Simulation summary

## wolframite-type ScTaO4, aluminum atom occupying a scandium lattice site, sublattice concentration 1/4
r2SCAN meta-GGA results
lattice constant a: 4.722 Å
lattice constant b: 5.644 Å
lattice constant c: 5.057 Å
mean distance from the doped site to its 6 nearest neighbours: 1.967 Å
change in volume per atom: -3.527 %

## monoclinic Mg5Ga2 in No. 15
DFT (PBEsol) results
lattice constant a: 9.153 Å
lattice constant b: 13.57 Å
lattice constant c: 5.964 Å
density: 3.077 g/cm³
mean distance to the nearest neighbour: 2.793 Å
β of the conventional cell: 130.5 °

## rhombohedral YSc2Pd4In in No. 166, hafnium atom occupying an yttrium lattice site, sublattice concentration 1/4
DFT (PBEsol) results
lattice constant a: 4.668 Å
lattice constant c: 22.82 Å
mean distance from the doped site to its 8 nearest neighbours: 2.737 Å
change in volume per atom: -0.837 %

## tetragonal PdNiGe in No. 129, arsenic atom occupying a palladium lattice site, sublattice concentration 1/8
r2SCAN meta-GGA results
lattice constant a: 3.683 Å
lattice constant c: 6.121 Å
mean distance from the doped site to its 13 nearest neighbours: 2.870 Å
change in volume per atom: 2.549 %

## wolframite-type InVO4 in No. 13, calcium atom occupying an indium lattice site, sublattice concentration 1/4
r2SCAN meta-GGA results
lattice constant a: 4.775 Å
lattice constant b: 5.597 Å
lattice constant c: 5.061 Å
mean distance from the doped site to its 6 nearest neighbours: 2.358 Å
change in volume per atom: 2.066 %

## rhombohedral SrCaPtAl in No. 160, gold atom occupying a platinum lattice site, Au doping level: 14.3%
r2SCAN meta-GGA results
lattice constant a: 4.339 Å
lattice constant c: 23.47 Å
mean distance from the doped site to its 3 nearest neighbours: 2.575 Å
change in volume per atom: 0.624 %

## trigonal Zr3Pt2PdZn3 in No. 157
r2SCAN meta-GGA results
lattice constant a: 7.179 Å
lattice constant c: 3.497 Å

## Sr2RuRhSi2 in P-4m2, Ge substituting for Si, 6.25% Ge
DFT (PBEsol) results
lattice constant a: 4.174 Å
lattice constant c: 7.814 Å
mean distance from the doped site to its 4 nearest neighbours: 2.480 Å
change in volume per atom: 0.643 %

## orthorhombic CaZrF6 in No. 67, sodium atom occupying a calcium lattice site, sublattice concentration 1/4
r2SCAN meta-GGA results
lattice constant a: 7.447 Å
lattice constant b: 10.63 Å
lattice constant c: 5.185 Å
mean distance from the doped site to its 6 nearest neighbours: 2.371 Å
change in volume per atom: 0.251 %

## cubic FrRbMnF6 in No. 216
HSE06 hybrid DFT results
lattice constant a: 9.015 Å
density: 4.328 g/cm³
mean distance to the nearest neighbour: 2.120 Å
shortest distance between two atoms: 1.806 Å

## orthorhombic Ti2TaPt3 in No. 74
r2SCAN meta-GGA results
lattice constant a: 3.965 Å
lattice constant b: 7.922 Å
lattice constant c: 11.88 Å

## rhombohedral ordered Al0.75Ga0.25Sb0.75As0.25 in No. 160, tin atom occupying an antimony lattice site, Sn doping level: 8.33%
r2SCAN meta-GGA results
lattice constant a: 8.561 Å
lattice constant c: 10.47 Å
mean distance from the doped site to its 4 nearest neighbours: 2.629 Å
change in volume per atom: 0.081 %

## hexagonal TiMo3N4 in No. 194, oxygen atom occupying a nitrogen lattice site (next to 6 Mo), sublattice concentration 1/16
r2SCAN meta-GGA results
lattice constant a: 5.725 Å
lattice constant c: 5.604 Å
mean distance from the doped site to its 6 nearest neighbours: 2.265 Å
change in volume per atom: 0.645 %

## TiS2I2, two-dimensional structure
HSE06 hybrid DFT results
lattice constant a: 7.154 Å
lattice constant b: 11.87 Å
height between the outermost atoms: 3.812 Å

## Mo2V2STe7 in P3m1, Fe substituting for V (6-fold site), 1 in 6
rVV10 results
remark: doubtful
lattice constant a: 3.562 Å
lattice constant c: 27.60 Å
mean distance from the doped site to its 6 nearest neighbours: 2.649 Å
change in volume per atom: -0.861 %

## hexagonal Ni6InSn in No. 187
r2SCAN meta-GGA results
lattice constant a: 5.268 Å
lattice constant c: 4.193 Å
density: 9.649 g/cm³
mean distance to the nearest neighbour: 2.530 Å
mean distance from Ni to its 12 nearest neighbours: 2.605 Å